Simulation summary

the CH2CCH2* → CH2CCH* + H* step on the Si-terminated RhSi(011) slab (MnP prototype, axes b < a < c) was studied in harmonic transition-state theory on r2SCAN+rVV10//rev-vdW-DF2 (remark: the same calculation in rev-vdW-DF2 missed its lab check on barriers), where its log10 of the forward rate constant in s⁻¹ (200 °C) equals 3.1, its log10 of the forward rate constant in s⁻¹ (300 °C) equals 4.9, its log10 of the forward rate constant in s⁻¹ (400 °C) equals 6.1, its log10 of the backward rate constant in s⁻¹ (300 °C, per site at unit coverages) equals 6.9 and its log10 of the reaction probability per collision from the gas (300 °C) equals 0.0. Within rev-vdW-DF2//r2SCAN+rVV10, the reaction [C6H6N]* + Ru(dmbd)(CO)3 → [C6H6N]Ru(dmbd)(CO)2* + CO (Ru(dmbd)(CO)3 = tricarbonyl(2,3-dimethylbutadiene)ruthenium) at a full inhibitor layer of aniline (bound by aniline → C6H6N* + ½ H2; 4.5 per nm²), less one molecule per cell, on bare TiN(100) surface (1.78 nm² of surface per supercell) (remark: not checked against measurements; an unconfirmed saddle) is found to have a transition-state energy (relative to the separated reactants) of 2.06 eV and an activation barrier (from the adsorbed state) of 2.32 eV. Re3Ge7 (Cmcm, no. 63) (relaxed using the r2SCAN functional, a the shortest axis and c the longest) was studied in r2SCAN + Boltzmann transport with a constant relaxation time (remark: this method missed its lab check on Hall coefficients for a constant mean free path; so anisotropic that a polycrystal's value can lie far from the mean), where its ordinary weak-field Hall coefficient at 295 K (negative if electron-like) (field along a) equals -40.4 ×10⁻¹⁰ m³/C, its ordinary weak-field Hall coefficient at 295 K (negative if electron-like) (field along b) equals -11.1 ×10⁻¹⁰ m³/C, its ordinary weak-field Hall coefficient at 295 K (negative if electron-like) (field along c) equals -6.70 ×10⁻¹⁰ m³/C and its ordinary weak-field Hall coefficient at 295 K (negative if electron-like) (averaged over directions) equals -19.4 ×10⁻¹⁰ m³/C. An O atom (in CO; bonded to C, and to 2 Mo of the surface; one of 2 alike) of the adsorbed product of the step Co(C5H5)(CO)* → Co(C5H5)* + CO* (earlier: CoCp(CO)2 dissociates at its bond to CO) on clean Mo(110) (areal coverage of 0.89 per square nanometer) was studied in r2SCAN ΔSCF on r2SCAN+rVV10 geometries (remark: its lab check passed, but had no case like this; the product may have lower forms), where its core-level O 1s binding energy (from the Fermi level, calibrated to one measured line) equals 531.61 eV. the H-transfer step from adsorbed CH3CH(CH3)NC(CH3)NC(CH3)CH3 to the Cu(111) surface, CH3CH(CH3)NC(CH3)NC(CH3)CH3* → CH3CH(CH3)NC(CH3)NC(CH2)CH3* + H* was studied in RPBE//rev-vdW-DF2 (remark: not checked against measurements), where its reaction energy (each species adsorbed separately) equals -0.10 eV. the gas-phase dissociative electron attachment e⁻ + SiMe2(OSiMe3)2 → CH3Si(O)(CH3)OSi(CH3)3⁻ + SiMe3 (parent molecule: octamethyltrisiloxane) was studied in B2GP-PLYP-D3(BJ)//ωB97X-D3(BJ) (remark: not checked against measurements), where its thermochemical threshold energy at 0 K equals 2.66 eV. Within r²SCAN, O/Ru2Al3(110), Os2Al3-type substrate, one adsorbed O atom per cell (simulation cell covering 155 Å² of surface) (remark: not checked against measurements) is found to have a fraction of reflected electrons that keep their in-plane wavevector of 0.72 and a fraction of electrons reflected into another band of 0.44. Within ωB97X-D3(BJ), the metathesis reaction GeCl4 + Al(C2H5)3 → GeCl3CH2CH3 + Al(C2H5)2Cl in the gas phase is found to have a Ge-Cl distance (reacting bond in the first reactant) of 2.11 Å, a Ge-Cl Mayer bond order (reacting bond in the first reactant) of 1.12, a Hirshfeld charge on the Ge in the first reactant of 0.42 e, a Al-C distance (reacting bond in the second reactant) of 1.96 Å, a Al-C Mayer bond order (reacting bond in the second reactant) of 1.03 and a Hirshfeld charge on the Al in the second reactant of 0.57 e. Within r2SCAN on r2SCAN+rVV10 geometries, one N2 molecule in phosphosilicate glass with one P to eight Si (modelled as Si32P4O74) (at one cell's lowest site, centred 2.99 Å from the nearest atom of the undisturbed glass, closest contact N to O 2.92 Å) (remark: not checked against measurements; the glass is a bond-switching model) is found to have a solution energy (from the free gas, negative if bound) of 0.02 eV. Interstitial Si in zinc-blende SiGe (F-43m) (an ordered alloy, net spin 0 μB at charge +2 and 1 μB at charge +1) was studied in HISS (remark: it has rearranged away from the named sites; one charge is never the lowest (negative U); such values missed their lab check), where its relaxation energy (charge +2, from the geometry of charge +1) equals 1.00 eV and its relaxation energy (charge +1, from the geometry of charge +2) equals 0.10 eV. Within r2SCAN + defect scattering theory, Co on Al's site in Al3Nb (I4/mmm) (the 4d Al site, D022 structure) (remark: not checked against measurements; only the initial slope, as a whole at.% may add far less; the functionals differ widely) is found to have a residual resistivity in the dilute limit (averaged over directions) of 97.1 μΩ cm per at.%, a residual resistivity in the dilute limit (along a) of 64.0 μΩ cm per at.% and a residual resistivity in the dilute limit (along c) of 163 μΩ cm per at.%. surface-bound CH3 on silicon-terminated CoSi2(111) was studied in RPBE//rev-vdW-DF2 (remark: the same calculation in rev-vdW-DF2 missed its lab check on binding energies), where its harmonic free energy of adsorption at 10 Pa (200 °C) equals -0.64 eV, its harmonic free energy of adsorption at 10 Pa (300 °C) equals -0.41 eV and its harmonic free energy of adsorption at 10 Pa (400 °C) equals -0.17 eV. Within HSE, a sodium-for-aluminum substitution (NaAl) in aluminium arsenide is found to have a highest stable charge of 1 e and a lowest stable charge of -2 e. Within r2SCAN+rVV10, Si2Cl6 adsorbed on the α-quartz SiO2 (0001) surface (9.7 geminal silanols nm⁻²) (adsorbed as the whole molecule, 0.70 per square nanometre) is found to have a shortest nonbonded distance from adsorbate Cl to surface Si of 3.69 Å, a largest change in Si-Si bond length on adsorption of 0.019 Å and a largest change in Si-Cl bond length on adsorption of 0.007 Å. Within HSE, a phosphorus-for-oxygen substitution (PO) in monoclinic hafnium(IV) oxide (O site surrounded by 3 Hf atoms averaging 2.08 Å away, m_tot(q = +2) = 1 μB, m_tot(q = +1) = 0 μB, q = +1 not in its ground-state configuration) (remark: it has rearranged away from the named sites; one charge is never the lowest (negative U); such barriers missed their lab check, and real ones can be far lower) is found to have a classical capture barrier from the configuration-coordinate curves (electron capture at charge +2) of 1.22 eV and a Marcus capture barrier (electron capture at charge +2) of 1.13 eV. An O atom (bonded to 3 Hf at 2.10 to 2.21 Å and 1 Ti at 2.23 Å; 2.1 Å into the monoclinic HfO2(010) from the electrode's outer plane) in a stack of HfO2 (monoclinic, (010) orientation) between TiN(001) electrode layers was studied in LAK ΔSCF on r2SCAN geometries (remark: atoms' shifts narrowly missed their lab check; one small model of the interface; the stack has a lower, rebuilt form; the shift's zero is unsure by a few tenths of an eV), where its core-level O 1s binding-energy shift (relative to the mean line 3 to 5.5 Å from the metal in the monoclinic HfO2(010)) equals 0.23 eV. the surface reaction AlH(CH3)2Cl* + Ti(CH3)Cl2* → Al(CH3)2Cl* + TiH(CH3)Cl2* on the Al-terminated γ-TiAl(110) surface was studied in rev-vdW-DF2 (remark: this method puts whole depositions too far uphill; a bond is so stretched that an adsorbate may be little more than its pieces), where its reaction energy (each species adsorbed separately) equals -0.48 eV. Within RPA@PBEsol//r2SCAN+rVV10, SiH4 adsorbed on amorphous Al2O3 with 7.2 F per nm² (coverage 0.90 per nm², intact) (remark: not checked against measurements; one small patch, and a learned potential made the glass; the surface is metastable, as it has a lower form) is found to have an adsorption energy (negative if bound) of -0.31 eV. Within r²SCAN, wurtzite-structure GaN with 25% of its cation sites occupied by In (no applied stress, one SQS realization with cell contents Ga36In12N48, uniformly poled (one domain)) (remark: not checked against measurements) is found to have an elastic constant C11 of 315 GPa, an elastic constant C12 of 126 GPa, an elastic constant C13 of 96 GPa, an elastic constant C33 of 339 GPa and an elastic constant C44 of 82 GPa. Within r²SCAN, an O atom (bonded to 2 In and 1 Zn; 3.04 Å from the defect) at an O vacancy (charge 0; the missing O was bonded to 2 In and 2 Zn; nearest metals Zn at 1.7 Å, In at 1.9 Å, In at 2.1 Å, Zn at 2.6 Å and Zn at 3.2 Å) in amorphous InGaZnO4 cooled from the melt at 270 K/ps (remark: not checked against measurements; a learned potential made the glass; with the core hole its sign may differ) is found to have an initial-state O 1s binding-energy shift (relative to its element's mean in the defect-free film) of -0.24 eV and an initial-state O 1s binding-energy shift (relative to the same atom without the defect) of 0.10 eV. An O atom (bonded to O, and to N of the surface) of intact adsorbed O2 on bare (0001)-oriented β-Si3N4 surface (areal coverage of 0.67 per square nanometer) was studied in HSE06 ΔSCF on r2SCAN+rVV10 geometries (remark: not checked against measurements; the surface is metastable, as it has a lower form; at best metastable, as a reacted form is lower; less sure, as electrons probably drifted into a level that the hole pulls down), where its core-level O 1s binding-energy shift (relative to O bonded to 2 H in gaseous H2O) equals -0.06 eV. Within rev-vdW-DF2, a vacancy of W in free-standing monolayer WSe2 (2H) under 2% biaxial tension is found to have a most stable charge with Fermi level in mid gap of 0.00 e. the gas-phase electron-impact dissociative ionization Co(NH2) + e⁻ → NH2⁺ + Co + 2e⁻ was studied in ωB97M-V//ωB97X-D3(BJ) (remark: not checked against measurements; spin-contaminated), where its thermochemical threshold energy at 0 K equals 14.10 eV. Within a collision-limit estimate on CCSD(T)//PBE0-D3(BJ), the gas-phase reaction VO(NEtMe)3 → VO(NEtMe)2 + NEtMe (remark: not checked against measurements) is found to have a log10 of an upper bound on the high-pressure rate constant in s⁻¹ (200 °C) of -12.4, a log10 of an upper bound on the high-pressure rate constant in s⁻¹ (300 °C) of -6.5 and a log10 of an upper bound on the high-pressure rate constant in s⁻¹ (400 °C) of -2.4.